Relaxed structures from a DFT study of the reaction TiCpCl3* → TiCpCl2* + Cl* on Al-terminated Al3Ti(110) precovered with 17.9 Ti per nm²

They can include metastable forms and reference structures, such as a clean host or a free molecule. Learned potentials proposed many of the starting structures, and made any amorphous part.

A slab (Al66Ti43), relaxed in rev-vdW-DF2 with the first 48 atoms held:
109
Lattice="10.842 0 0 -2.7105 12.9145 0 0 0 30" pbc="T T F"
Al 1.355 2.152 6
Al 4.066 2.152 6
Al 6.776 2.152 6
Al 9.487 2.152 6
Al -1.355 6.457 6
Al 1.355 6.457 6
Al 4.066 6.457 6
Al 6.776 6.457 6
Al -1.355 10.762 6
Al 1.355 10.762 6
Al 4.066 10.762 6
Al 6.776 10.762 6
Al 0 0 7.355
Ti 2.711 0 7.355
Al 5.421 0 7.355
Ti 8.132 0 7.355
Ti 0 4.305 7.355
Al 2.71 4.305 7.355
Ti 5.421 4.305 7.355
Al 8.132 4.305 7.355
Al 0 8.61 7.355
Ti 2.711 8.61 7.355
Al 5.421 8.61 7.355
Ti 8.131 8.61 7.355
Al 1.355 2.152 8.71
Al 4.066 2.152 8.71
Al 6.776 2.152 8.71
Al 9.487 2.152 8.71
Al -1.355 6.457 8.71
Al 1.355 6.457 8.71
Al 4.066 6.457 8.71
Al 6.776 6.457 8.71
Al -1.355 10.762 8.71
Al 1.355 10.762 8.71
Al 4.066 10.762 8.71
Al 6.776 10.762 8.71
Ti 0 0 10.066
Al 2.711 0 10.066
Ti 5.421 0 10.066
Al 8.132 0 10.066
Al 0 4.305 10.066
Ti 2.71 4.305 10.066
Al 5.421 4.305 10.066
Ti 8.132 4.305 10.066
Ti 0 8.61 10.066
Al 2.711 8.61 10.066
Ti 5.421 8.61 10.066
Al 8.131 8.61 10.066
Al 1.356 2.153 11.424
Al 4.065 2.154 11.449
Al 6.778 2.161 11.421
Al 9.487 2.154 11.414
Al 1.35 6.457 11.426
Al 4.066 6.455 11.41
Al 6.78 6.461 11.42
Al -1.357 10.761 11.429
Al 1.354 10.761 11.426
Al 4.067 10.754 11.429
Al 6.777 10.759 11.431
Al -1.356 6.464 11.454
Ti 2.714 0.002 12.734
Ti 5.422 4.308 12.747
Al 8.135 4.325 12.741
Ti 2.708 8.606 12.73
Ti 5.409 12.908 12.726
Al 5.422 0.007 12.762
Ti -0.001 4.302 12.758
Al 2.71 4.304 12.784
Al -0.004 8.612 12.79
Al 5.422 8.603 12.751
Ti 8.132 8.613 12.799
Al 8.127 12.909 12.763
Al 4.054 6.466 14.136
Al 1.374 2.135 14.173
Al 9.483 2.148 14.152
Al 6.747 2.192 14.185
Al 1.323 6.443 14.171
Al 6.803 6.453 14.165
Al 1.362 10.743 14.182
Al 4.059 10.681 14.222
Al -1.366 10.784 14.186
Al 6.779 10.753 14.214
Al 4.055 2.157 14.28
Al -1.345 6.459 14.302
Ti 8.093 0.012 15.451
Ti -0.013 0.059 15.528
Ti 8.117 4.274 15.468
Ti 2.684 4.406 15.549
Ti 2.669 8.513 15.536
Ti 5.492 8.537 15.485
Ti 2.772 12.894 15.485
Ti 0.012 4.168 15.601
Ti 5.372 4.439 15.564
Ti -0.057 8.71 15.558
Ti 0.056 12.843 15.555
Ti 8.146 8.711 15.708
Ti 9.239 1.983 16.941
Ti 1.512 2.092 16.906
Ti 6.881 6.297 16.919
Ti 1.165 6.471 16.903
Ti 4.063 6.527 16.894
Ti -1.394 10.905 16.943
Ti 1.593 10.933 16.939
Ti 4.215 1.736 17.034
Ti 6.696 2.602 17.034
Ti 9.438 6.029 17.048
Ti 4.126 10.231 17.035
Ti 6.637 11.066 16.976
Ti 4.225 12.876 17.761
